Calculated properties

Calculations on HfTi5Mo2Ga4 (space group C2/m) (+0.8% biaxial strain in the (001) plane) with PET-OMAD-S (machine-learned potential) yield a lowest optical phonon at the zone centre (negative if imaginary) of 68.27 cm⁻¹.
Calculations on Cd₂Mg₂S₃Se (space group R3m) with PET-OMat-S+D3(BJ) (machine-learned potential) yield a lowest optical phonon at the zone centre (negative if imaginary) of 33.97 cm⁻¹.
With r²SCAN, we obtain for the Ba-Rh compound Ba₂Rh (space group P3̄m1) (at the lattice parameters of Ba₂Au) a lowest optical phonon at the zone centre (negative if imaginary) of 29.03 cm⁻¹, a resistivity from phonons at 300 K (in the basal plane) of 76.88 μΩ cm, a resistivity from phonons at 300 K (along c) of 71.31 μΩ cm, an electron-phonon coupling constant λ of 0.428 and an electrons' mean free path at 300 K of 4.294 nm.
Calculations on LuMoO₄Br (space group P1̄) (+1.6% uniaxial strain parallel to [001]) with PET-OMAD-S (machine-learned potential) yield a lowest optical phonon at the zone centre (negative if imaginary) of 48.58 cm⁻¹.
With r²SCAN, we obtain for the Sc-Pt-Ni compound ScPt₂Ni (space group P4/mmm) a lowest optical phonon at the zone centre (negative if imaginary) of 113.2 cm⁻¹.
With r²SCAN, we obtain for the Cu-Al compound CuAl₄ (space group R3̄m) a lowest optical phonon at the zone centre (negative if imaginary) of 97.28 cm⁻¹.
With r²SCAN, we obtain for MgZn₄STe₄ (space group I4̄) a lowest optical phonon at the zone centre (negative if imaginary) of 64.77 cm⁻¹, a mean electronic relative permittivity of 6.864, a long-wavelength refractive index (mean over directions) of 2.620 and a birefringence (extraordinary less ordinary index) of -0.009.
Calculations on Ca2LaTaO6 (space group R-3) with GGA-PBEsol yield a lowest optical phonon at the zone centre (negative if imaginary) of 117.1 cm⁻¹, a mean electronic relative permittivity of 4.435, a long-wavelength refractive index (mean over directions) of 2.106 and a birefringence (extraordinary less ordinary index) of -0.004.
With PET-OMat-S (machine-learned potential), we obtain for Ca₄PBr₅ (space group C2/m) a lowest optical phonon at the zone centre (negative if imaginary) of 44.67 cm⁻¹.
With PET-OMat-S (machine-learned potential), we obtain for Si₅GeSn₄ (space group I4̄m2) (at 4 GPa) a lowest optical phonon at the zone centre (negative if imaginary) of 54.89 cm⁻¹.
Calculations on ScGeTe₃ (space group P3̄1m) (at the lattice parameters of ScSiTe₃) with rVV10 yield a lowest optical phonon at the zone centre (negative if imaginary) of 54.80 cm⁻¹.
Calculations on cubic strontium chloride (uniaxially strained by -2.4% along [110], zero transverse strain) with HSE06+D3 yield a lowest optical phonon at the zone centre (negative if imaginary) of 141.7 cm⁻¹.
With PET-OMat-S (machine-learned potential), we obtain for ScIrGa2 (space group Cmcm) a lowest optical phonon at the zone centre (negative if imaginary) of 69.95 cm⁻¹.
Calculations on Ca₂AgO₆I (space group R3) with GGA-PBEsol yield a lowest optical phonon at the zone centre (negative if imaginary) of 57.46 cm⁻¹, a mean electronic relative permittivity of 3.922 and a long-wavelength refractive index (mean over directions) of 1.980.
Calculations on tantalum arsenide (space group I4₁md) with vdW-DF2 yield a lowest optical phonon at the zone centre (negative if imaginary) of 107.0 cm⁻¹.
With r²SCAN, we obtain for the Au-Al compound Au₄Al₃ (space group Immm) (at the lattice parameters of Pd₄Al₃) a lowest optical phonon at the zone centre (negative if imaginary) of 52.67 cm⁻¹.